Computed values

r2SCAN+D3(BJ)-ATM run on Y3RuO7 (C2221), Lu replacing Y (6-fold site), 1 in 12 (remark: not the ground state; doubtful: it includes the strain energy of another functional's geometry) finished: energy of substitution = 0.34 eV
mBEEF run on TiMoAl2 (010) surface (Imm2), 12.6 Å film (remark: doubtful: it includes the strain energy of another functional's geometry) finished: surface formation energy = 1.92 J/m2
r2SCAN+SOC run on Zr3Ir2PdAl3 (10-10) surface (P-62m), 12.3 Å film finished: electronic DOS in a window of about ±0.2 eV centered on the Fermi energy = 0.610 states/eV per atom
DFT-HSE06 run on InAl2As2Sb (P3m1), Zn replacing In (next to 1 As and 3 Sb), 1 in 8 (remark: doubtful) finished: net μ_spin per cell = 0.000 μ_B, highest spin moment of any atom = 0.000 μ_B
DFT-PBEsol run on VN (110) surface (I41md), 7.5 Å film (remark: doubtful: the gap is so narrow that the bands may be crossed or inverted) finished: theoretical energy gap = 0.08 eV; vs experiment: bulk VN (NaCl type, Fm-3m): band gap 0 eV (a metal, no gap)
PET-OMAD-S (machine-learned potential) run on ordered Mg0.5Zn0.5Sc (P4/mmm) finished: lowest ω_opt(Γ) (< 0 if imaginary) = 150.0 1/cm
DFT-r2SCAN run on Ni5Al2Ge (C2/m), Zn substituting for Al, 1 in 8 (remark: doubtful: the average over energy may be far from the value at the Fermi level itself, and can even change the other way) finished: electronic DOS in a window of about ±0.4 eV centered on the Fermi energy = 0.560 states/eV per atom
DFT-HSE06 run on Ce2N2Se (10-11) surface (P-3m1), 15.1 Å film finished: theoretical E_g (direct) = 1.601 eV
OFR2 run on BaCuSi (001) surface (P213), 13.1 Å film finished: electronic DOS in a window of about ±0.2 eV centered on the Fermi energy = 0.626 states/eV per atom
DFT-HSE06 run on In2SSe2, As replacing Se (site 1 of 2) in a sheet, 1 in 8 finished: theoretical widest gap in the density of states around E_F = 1.275 eV, theoretical HOMO-LUMO energy gap ΔE_HL = 1.275 eV, net μ_spin per cell = 1 μ_B, highest spin moment of any atom = 0.515 μ_B
DFT-PBEsol run on CrCo5 (C2/m) (remark: doubtful) finished: ΔE_f = 0.04 eV/atom
r2SCAN+rVV10 run on KHS (11-20) surface (R3m), 7.4 Å film (remark: doubtful: it includes the strain energy of another functional's geometry) finished: surface formation energy = 0.30 J/m2
DFT-r2SCAN run on ordered ZnTe0.25S0.25Se0.5 (Pm) finished: ΔE_mix vs. Pmc21 Zn2SSe and Pmc21 Zn2TeSe = 27.38 meV/atom
BEEF-vdW run on Sr8AuN4 (R-3m) finished: electronic DOS in a window of about ±0.4 eV centered on the Fermi energy = 0.265 states/eV per atom
mBEEF run on MgCu2In (11-20) surface (P63/mmc), 10.9 Å film (remark: doubtful: it includes the strain energy of another functional's geometry) finished: surface formation energy = 1.08 J/m2
DFT-r2SCAN run on SrAu2P (I-4m2), Se replacing P, 1 in 9 finished: electronic DOS in a window of about ±0.4 eV centered on the Fermi energy = 0.318 states/eV per atom
DFT-PBEsol run on TiAl2 (010) surface (Pmmn), 3.7 Å film finished: workfunction = 3.85 eV
DFT-r2SCAN run on TiPd14Sn (P4/mmm), neutral Pd vacancy (site 1 of 5), 32-atom cell finished: avg. 1NN radial relaxation around the defect (+ outward, − inward) = -0.030 angstrom, greatest distance moved by any host atom = 0.036 angstrom
DFT-PBEsol run on ordered HfGe0.5Si0.5O4 (C2), neutral Hf vacancy (site 1 of 2), 24-atom cell (remark: doubtful: it relaxed to a cell whose proportions differ from the given one's by over 8%) finished: net μ_spin per cell = 0.070 μ_B, highest spin moment of any atom = 0.147 μ_B
DFT-r2SCAN run on Co3Ni2 (10-11) surface (R-3m), 4.2 Å film finished: workfunction = 4.60 eV
DFT-PBEsol run on Ta3GeN (Cmcm), Bi replacing Ge, 1 in 6 finished: electronic DOS in a window of about ±0.4 eV centered on the Fermi energy = 0.443 states/eV per atom
DFT-HSE06 run on Ni7Li4Cu (Pm) finished: total magnetic moment per atom = 0.45 μB per atom
SOGGA run on Rh6CuAl5 (Cmmm) (remark: doubtful: it includes the strain energy of another functional's geometry) finished: ΔE_f = -0.93 eV/atom
DFT-HSE06 run on FrCdP (100) surface (P4/nmm), 20.2 Å film finished: conduction band minimum below the vacuum level = 2.45 eV
DFT-PBEsol run on Na2PbMnBr6 (R3), neutral Na vacancy (site 1 of 2), 30-atom cell finished: net μ_spin per cell = 14 μ_B, highest spin moment of any atom = 4.396 μ_B
DFT-r2SCAN run on ordered Sr3Al0.5Ga0.5O (Fm-3m) finished: theoretical energy gap = 0.00 eV
DFT-PBEsol run on Cs2GeSb2 (C2/c), Sn substituting for Ge, 1 in 6 finished: energy of substitution = -0.19 eV
r2SCAN+rVV10 run on MAX-phase Ti2GaN, Co replacing Ga, 1 in 8 finished: electronic DOS in a window of about ±0.4 eV centered on the Fermi energy = 0.426 states/eV per atom
DFT-r2SCAN run on Cu5Pd3Sn3 (Cm) finished: mean interatomic distance between palladium and its 12 nearest neighbouring atoms = 2.778 angstrom, mean interatomic distance between copper and its 12 nearest neighbouring atoms = 2.767 angstrom
HISS+SOC run on TaNi2Al3 (P4/mmm), (110) surface, 4.0 Å film (remark: doubtful: it includes the strain energy of another functional's geometry) finished: surface formation energy = 2.04 J/m2
MS0 run on La3Bi2Te (11-20) surface (P-3m1), 9.2 Å film finished: workfunction = 3.16 eV
DFT-r2SCAN run on MgHfPt2Sb2 (110) surface (I-42d), 8.9 Å film finished: nearest-neighbor distance averaged over all atoms = 2.665 angstrom, film thickness t from the outermost nuclear positions = 7.121 angstrom, minimum distance between any two atoms = 2.563 angstrom